formula  symmetry  system  functional  remark  result
GaAl3BAs5  R3m  -1.5% biaxial strain in the (0001) plane  DFT-HSE06  -  calculated band gap 1.0 eV
GaAlCuS<sub>3</sub>Br  Cm, monoclinic  -  DFT-PBEsol  -  bulk modulus 46 GPa
RhTiSc  P-62m, hexagonal  -  DFT-PBEsol  -  bulk modulus 128 GPa
YZnPO  R-3m  +4.5% shear strain between [1-100] and [11-20]  DFT-r2SCAN  without LO-TO splitting  top optical phonon 468 cm⁻¹